r²SCAN+rVV10 gives triclinic Cs7CaTe5F23 (P-1) a density of 4.06 g/cm³, an energy above competing phases of 143 meV/atom and a cohesive energy of 3.71 eV/atom.
In the lab, BiPO4 (P21/m) shows a density of 6.323 g/cm³. DFT-r2SCAN predicts that monazite-type BiPO4 has a density of 6.79 g/cm³, an energy above competing phases of -88 meV/atom and a cohesive energy of 4.93 eV/atom.
DFT-r2SCAN predicts that cubic NaCu3Re4O12 (Im-3) has a density of 9.15 g/cm³, a cohesive energy of 5.24 eV/atom and a states at Fermi level of 0.252 per eV per atom.
DFT-r2SCAN predicts that MnNi2Ga4 (R-3m) has a density of 7.83 g/cm³, an energy above competing phases of 28 meV/atom, a cohesive energy of 3.76 eV/atom and a states at Fermi level of 0.41 per eV per atom.
DFT-r2SCAN gives Pr2Si2S7 (P-1) a density of 3.74 g/cm³.
DFT (LDA) gives trigonal YTh5 (P-3m1) a density of 11.68 g/cm³, an energy above competing phases of 10 meV/atom and a states at Fermi level of 1.17 per eV per atom.
Experiment gives Ca2Fe2O5 (srebrodolskite, Pnma) a density of 4.03 g/cm³ (calculated from X-ray cell). r²SCAN+U predicts that orthorhombic Ca2Fe2O5 (Cmc21) has a density of 4.32 g/cm³ and an energy above competing phases of 67 meV/atom.
DFT-r2SCAN gives RbHf3B9 (P6/mmm) a density of 7.59 g/cm³, a cohesive energy of 6.38 eV/atom and a states at Fermi level of 0.202 per eV per atom.
DFT-r2SCAN gives tetragonal TaIrAuAl (P4/nmm) a density of 15.58 g/cm³, an energy above competing phases of 117 meV/atom, a cohesive energy of 6.02 eV/atom and a states at Fermi level of 0.40 per eV per atom.
r²SCAN+rVV10 predicts that cubic Mn6Ti8O25 (Pm-3m) has a density of 3.74 g/cm³ and a cohesive energy of 6.11 eV/atom.
r²SCAN+rVV10 gives orthorhombic Ba2Sn2Bi (Cmmm) a density of 6.62 g/cm³, an energy above competing phases of 36 meV/atom, a cohesive energy of 3.63 eV/atom and a states at Fermi level of 0.32 per eV per atom.
DFT-PBEsol predicts that hexagonal TiW2C3 (P63/mmc) has a density of 12.44 g/cm³, an energy above competing phases of -10 meV/atom and a states at Fermi level of 0.15 per eV per atom.